Calculated properties

gas-phase dissociation SiCl(OMe)2 → SiCl(OMe) + OCH3 by r²SCAN-D4//ωB97X-D3(BJ) (remark: not checked against measurements) → 0 K bond dissociation energy 2.94 eV
the reaction CH3NCO* → CH3N* + CO* on Ru(10-11) by rev-vdW-DF2 (remark: not checked against measurements) → reaction energy for separately adsorbed reactants and products -1.25 eV
O-vacancy defect in an a-In-Ga-O film composition of In:Ga = 2:1 (atomic), mean over samples by DFT-HSE06 (remark: a learned potential made the glass; not checked against measurements) → long-range migration barrier from the lowest-energy site, charge state +2 1.33 eV
gas-phase dissociation GaMe2F⁻ → GaMeF⁻ + CH3 by ωB97M-V//ωB97X-D3(BJ) (remark: not checked against measurements) → energy change on dissociation at 0 K 1.71 eV
CH3CH2CH3* → CH3CHCH3* + H* on the Si-terminated C54-TiSi2(111) surface by rev-vdW-DF2 (remark: this method missed its lab check) → barrier height from the adsorbed reactant to the transition state 1.44 eV, transition-state energy relative to the gas-phase reactant 1.15 eV
gas-phase dissociative ionization e⁻ + InMe3(NH3) → InMe2(NH3) + CH3⁺ + 2 e⁻ by PBE0-D3(BJ)//ωB97X-D3(BJ) (remark: not checked against measurements) → 0 K thermochemical threshold energy 12.71 eV
Ia-3 phase of In2O3 with tin incorporated at 3.12% of its indium sites (9.5×10²⁰ dopants per cm³), periodic supercell, dopant charge state q = 0, site next to 6 O, undoped r2SCAN cell parameters, site point group -3, SOC not included by LAK on r²SCAN geometries (remark: not checked against measurements; another form is close in energy, and other methods may prefer it) → rms electron–impurity matrix element times supercell volume at momentum transfer 0.62 Å⁻¹, 1.21 eV from the band edge 46 eV Å³
amorphous InGaZnO_x (In/Ga/Zn molar ratio 3/1/1), O atom (bonded to 2 In, 1 Ga and 1 Zn at 1.88 to 2.28 Å) (the higher in coupling of 2 such), melt-quench model no. 2, without defects by HSE06 on r²SCAN geometries (remark: such values missed their lab check; a learned potential made the glass) → ¹⁷O QCC (C_Q) 3.05 MHz